Simulation summary

Q: What does WC give for LaO6Pb2Ta (R-3)?
A: The mean electron mass is 0.44 m_e.

Q: What does GLLB-SC give for a sheet of HfZrSe4 (+2.4% uniaxial strain in its plane, at right angles to a shortest lattice vector) (remark: doubtful)?
A: The mean electron mass is 0.36 m_e.

Q: What does GGA-PBE give for Mg2O5Zn3 (C2/m) (+1.5% [010]/[100] shear strain)?
A: The mean electron mass is 0.24 m_e.

Q: What does GGA-PBEsol give for H2O3Te (P1) (at a pressure of 10 GPa)?
A: The mean electron mass is 0.68 m_e.

Q: What does GGA-PBEsol give for BrCl4Na5 (R-3m) (+1.2% (0001) biaxial strain)?
A: The mean electron mass is 0.37 m_e.

Task: estimate the DFT-LDA result for O2SnZn (P4mm).
Answer: mean electron mass 0.35 m_e

Q: What does GFN1-xTB (tight binding) give for a two-dimensional crystal of S3SeW2 (uniaxially strained by +3% along a shortest lattice vector, transverse dimensions unchanged)?
A: The mean electron mass is 0.39 m_e.

Task: estimate the SCAN result for FeAlN2O8 (C2) (remark: doubtful).
Answer: mean electron mass 5.09 m_e

Q: What does r²SCAN give for MgZnTi2O6 (C2/c)?
A: The mean electron mass is 2.51 m_e.

Q: What does GGA-PBE give for a sheet of Bi2InSbTe6?
A: The mean electron mass is 0.26 m_e.

Q: What does DFT-LDA give for Mo2SSe3 (P3m1) (+3.6% uniaxial strain along [0001])?
A: The mean electron mass is 0.70 m_e.

Task: estimate the GGA-PBE result for a two-dimensional crystal of gallium(II) selenide.
Answer: mean electron mass 0.15 m_e

Q: What does r²SCAN give for CdZn5STe5 (P3m1)?
A: The mean electron mass is 0.17 m_e.

Q: What does r²SCAN give for CaO6SrZr2 (P4mm) (remark: doubtful)?
A: The mean electron mass is 0.65 m_e.

Task: estimate the GGA-PBEsol result for CdZnSSe (P3m1).
Answer: mean electron mass 0.10 m_e

Q: What does PBE+D3(BJ) give for WMo3S8 (Imm2) (+0.5% biaxial strain in the (010) plane) (remark: doubtful)?
A: The mean electron mass is 0.60 m_e.

Q: What does r²SCAN give for SeTeZn2 (P3m1)?
A: The mean electron mass is 0.13 m_e.

Task: estimate the PBE+D3 result for AuSbSSe (R3m) (at 2 GPa).
Answer: mean electron mass 0.23 m_e

Task: estimate the GGA-PBEsol result for cubic strontium dichloride (using the BaCl2 cell parameters) (remark: doubtful).
Answer: mean electron mass 0.39 m_e

Task: estimate the DFT-LDA result for PbSeTe4Zn4 (R3m) (remark: doubtful: the gap is so narrow that the bands may be inverted).
Answer: mean electron mass 0.58 m_e

Q: What does GGA-PBEsol give for O6Pb2SnTi (I4mm)?
A: The mean electron mass is 0.32 m_e.

Q: What does RPBE give for GaN5Sc3Y (R3m)?
A: The mean electron mass is 0.30 m_e.

Q: What does mBJ give for CuNaO (I4/mmm) (remark: doubtful)?
A: The mean electron mass is 0.94 m_e.

Task: estimate the GFN1-xTB (tight binding) result for C8HfSi7 (P3m1).
Answer: mean electron mass 4.93 m_e